Within DFT (LDA), a neutral P vacancy defect (VP) in ZrCuSiP in P4/nmm (32-atom supercell, referenced to the pure elements) (remark: doubtful: it includes the strain energy of another functional's geometry) is found to have a formation enthalpy of 2.71 eV.